SrLa3Ru in Pm-3m | r2SCAN meta-GGA | mean Bader charge (Sr) 0.86 e | mean Bader charge (La) 0.39 e | mean Bader charge (Ru) -2.04 e
Ni4Cu3Sn in #51 | r2SCAN meta-GGA | states at the Fermi level per eV per atom of its element (Ni 3d) 0.62 | states at the Fermi level per eV per atom of its element (Cu 3d) 0.16 | states at the Fermi level per eV per atom of its element (Sn 5s) 0.072 | states at the Fermi level per eV per atom of its element (Sn 5p) 0.29
Sr2AgIn8 in #123 | r2SCAN meta-GGA | resistivity times mean free path along worst axis 17.4 ×10⁻¹⁶ Ω m²
AlSbO4 in I41md | r2SCAN meta-GGA | shear modulus 131 GPa | Young's modulus 328 GPa | Poisson ratio 0.25 | density 5.76 g/cm³ | hydrostatic bulk modulus 219 GPa | universal anisotropy index 0.96
Li4CuOsO6 in #5 | r2SCAN shifted to the HSE06 gap | onset of direct absorption at 10 per μm 1.44 eV | efficiency of an ideal solar cell 0.5 μm thick by direct absorption 26.4 %
ReGa4 in Im-3m | r2SCAN meta-GGA | states at the Fermi level per eV per atom of its element (Re 5d) 0.52 | states at the Fermi level per eV per atom of its element (Ga 4s) 0.009 | states at the Fermi level per eV per atom of its element (Ga 4p) 0.30
Ca3Mg3In8 in #71 | r2SCAN meta-GGA | plasma frequency 3.91 eV | rms Fermi velocity 6.94 ×10⁵ m/s | resistivity times mean free path 23.3 ×10⁻¹⁶ Ω m² | lowest plasma frequency 3.33 eV | highest plasma frequency 4.27 eV | resistivity times mean free path along best axis 20.9 ×10⁻¹⁶ Ω m²
Sc8CTe4S3 in #166 | r2SCAN meta-GGA | permittivity at 633 nm (ε1) 4.2 | permittivity at 633 nm (ε2) 10
SrYCuTeS2 in #63 | r2SCAN+rVV10 shifted to the HSE06 gap | refractive index at 589 nm (along a) 2.73 | refractive index at 589 nm (along b) 2.65 | refractive index at 589 nm (along c) 2.79
Nb2Cr3Si in #194 | r2SCAN meta-GGA | nearest neighbours (Cr–Cr) 2.34 Å | nearest neighbours (Cr–Si) 2.49 Å | nearest neighbours (Nb–Si) 2.84 Å
Rb3Pb2CoF9 in #164 | r2SCAN+U | nearest neighbours (Co–F) 2.04 Å | nearest neighbours (Pb–F) 2.38 Å | nearest neighbours (Rb–F) 3.17 Å
GaSeF in #58 | r2SCAN+rVV10 shifted to the HSE06 gap | refractive index at long wavelengths 2.18 | electronic permittivity 4.77 | refractive index at 589 nm 2.27 | birefringence at long wavelengths 0.254 | birefringence at 589 nm 0.299 | Abbe number 19
Nb3CuC in Cmcm | r2SCAN meta-GGA | colour CIELAB (L*) 79 | colour CIELAB (a*) 0.00 | colour CIELAB (b*) 6 | colour CIELAB (C*) 6
C11H10N2O5 in #2 | r2SCAN+rVV10 | distance to the next valence band 0.00 eV
CaInAl in Pnma | r2SCAN meta-GGA | shear modulus 30.2 GPa | Young's modulus 75.3 GPa | Poisson ratio 0.24 | density 4.07 g/cm³ | hydrostatic bulk modulus 48.7 GPa | universal anisotropy index 0.14
C18H16N6 in #14 | r2SCAN+rVV10 shifted to the HSE06 gap | refractive index at long wavelengths 1.80 | electronic permittivity 3.22 | refractive index at 589 nm 1.85 | birefringence at long wavelengths 0.115 | birefringence at 589 nm 0.109 | Abbe number 19
La7Os4C9 in #12 | r2SCAN meta-GGA | states at the Fermi level 0.32 per eV per atom
W6Fe7 in R-3m | r2SCAN meta-GGA | states at the Fermi level 0.90 per eV per atom
Mg4NiRh5 in #123 | r2SCAN meta-GGA | width of hyperbolic range 0.00 eV | mean interband ε2 from 800 to 2500 nm 35
FeNb3(PO4)6 in R3 | r2SCAN+U | electron mass (in the ab plane) 44 m_e | electron mass (along c) 28 m_e
SrMgCuGe2 in I-4m2 | r2SCAN meta-GGA | elastic constant (C11) 118 GPa | elastic constant (C12) 33.6 GPa | elastic constant (C13) 35.2 GPa | elastic constant (C33) 123 GPa | elastic constant (C44) 53.1 GPa | elastic constant (C66) 38.2 GPa
NaCu2SbCl6 in #148 | r2SCAN+rVV10 | electrons per atom (filled shells, Cu 3d) 9.8 | band centre from the valence band top (filled shells, Cu 3d) -0.65 eV | electrons per atom (filled shells, Sb 5s) 2.0 | band centre from the valence band top (filled shells, Sb 5s) -8.31 eV | electrons per atom (filled shells, Sb 5p) 1.9 | electrons per atom (filled shells, Cl 3p) 5.5
EuMgZnAs2 in #156 | r2SCAN meta-GGA | magnetisation 0.71 T | spin polarisation at Fermi level 99 %
CaAg2SnSe4 in #74 | r2SCAN meta-GGA | field gradient Vzz (Ca) -0.45 ×10²¹ V/m² | field gradient's asymmetry (Ca) 0.76 | quadrupole coupling size (Ca) 0.442 MHz | highest NQR line (Ca) 0.089 MHz | field gradient Vzz (Sn) -5.21 ×10²¹ V/m² | field gradient's asymmetry (Sn) 0.01